DFT results

quartz (silica) (space group P3221), substitutional Cr on the Si site, charge -2, spin 2, about C2 symmetry, nucleus: O with 2 Si at 1.59 to 1.64 Å, 4.34 Å from the atom with the most spin, mean of 2 alike by r2SCAN on HSE06 geometries => nuclear quadrupole coupling constant of ¹⁷O -4.58 MHz, atomic spin population (Voronoi partitioning) 0.003 electrons
baddeleyite-type hafnia, Ni interstitial, charge -1, spin 1/2, about C1 symmetry, nucleus: O with 4 Hf at 2.10 to 2.26 Å and 1 Ni at 2.14 Å, 2.14 Å from the atom with the most spin by r2SCAN on HSE06 geometries (remark: this charge is never the stable one) => nuclear quadrupole coupling constant of ¹⁷O 1.56 MHz, atomic spin population (Voronoi partitioning) 0.074 electrons
β-Ga2O3 (space group C2/m), Mn on Ga's site, charge +1, spin 3/2, on the Ga site with 6 O at a mean 2.00 Å, about Cs symmetry, nucleus: O with 3 Ga at 1.89 to 2.13 Å and 1 Mn at 1.92 Å, 1.92 Å from the atom with the most spin by r2SCAN on HSE06 geometries (remark: the sign means little, as η is near 1) => nuclear quadrupole coupling constant of ¹⁷O 2.74 MHz
wurtzite ZnO (space group P63mc), C on O's site, charge 0, spin 1, about C1 symmetry, nucleus: O with 4 Zn at 1.97 to 2.00 Å, 3.18 Å from the atom with the most spin, mean of 2 alike by PBEsol on HSE06 geometries (remark: the sign means little, as η is near 1) => nuclear quadrupole coupling constant of ¹⁷O 0.48 MHz
baddeleyite (zirconium dioxide), zirconium–oxygen divacancy, charge -3, spin 1/2, on the O site with 3 Zr at a mean 2.09 Å, about C1 symmetry, nucleus: O with 4 Zr at 2.11 to 2.30 Å, 2.11 Å from the atom with the most spin by r2SCAN on HSE06 geometries => nuclear quadrupole coupling constant of ¹⁷O -0.89 MHz, atomic spin population (Voronoi partitioning) 0.013 electrons
alpha-Al2O3 (space group R-3c), Cu on Al's site, charge +1, spin 1/2, about C1 symmetry, nucleus: O with 3 Al at 1.85 to 1.97 Å and 1 Cu at 1.94 Å, 1.94 Å from the atom with the most spin by r2SCAN on HSE06 geometries => nuclear quadrupole coupling constant of ¹⁷O -5.04 MHz, atomic spin population (Voronoi partitioning) 0.151 electrons
rutile germania, complex of a Ge monovacancy and substitutional F on the O site, charge -2, spin 1/2, about Cs symmetry, nucleus: O with 2 Ge at 1.77 to 1.78 Å, 2.79 Å from the atom with the most spin, mean of 2 alike by DD-PBE0 on HSE06 geometries (remark: the sign means little, as η is near 1) => nuclear quadrupole coupling constant of ¹⁷O -6.91 MHz
InGaZnO4 (IGZO) (space group P2/m), complex of a Zn monovacancy and substitutional W on the In site, Ga and Zn ordered in rows, charge +2, spin 1/2, on the In site with 6 O at a mean 2.19 Å, about C1 symmetry, nucleus: O with 2 Ga at 1.86 to 2.18 Å and 2 Zn at 2.01 to 2.02 Å, 2.55 Å from the atom with the most spin by r2SCAN on HSE06 geometries (remark: not fully relaxed) => nuclear quadrupole coupling constant of ¹⁷O -2.67 MHz, atomic spin population (Voronoi partitioning) 0.102 electrons
hafnon (hafnium silicate), substitutional F on the O site, charge 0, spin 1/2, about Cs symmetry, nucleus: O with 1 Si at 1.61 Å and 2 Hf at 2.17 Å, 1.61 Å from the atom with the most spin by PBEsol on HSE06 geometries (remark: this charge is never the stable one; the sign means little, as η is near 1) => nuclear quadrupole coupling constant of ¹⁷O 2.51 MHz
ordered Hf0.5Zr0.5O2 (space group Pc), substitutional Fe on the Hf site, polar orthorhombic phase, Hf and Zr in alternate (001) planes, charge -1, spin 5/2, about C1 symmetry, nucleus: O with 1 Fe at 2.01 Å and 2 Zr at 2.02 to 2.15 Å, 2.01 Å from the atom with the most spin by r2SCAN on HSE06 geometries => nuclear quadrupole coupling constant of ¹⁷O -2.16 MHz, atomic spin population (Voronoi partitioning) 0.141 electrons
rutile titanium dioxide (space group P42/mnm), complex of the H interstitial and the H interstitial, charge +1, spin 1/2, about C1 symmetry, nucleus: O with 3 Ti at 1.85 to 2.04 Å, 2.04 Å from the atom with the most spin by DFT-HSE06 (remark: this charge is never the stable one; the sign means little, as η is near 1) => nuclear quadrupole coupling constant of ¹⁷O -1.33 MHz, quadrupolar asymmetry parameter ηQ 0.97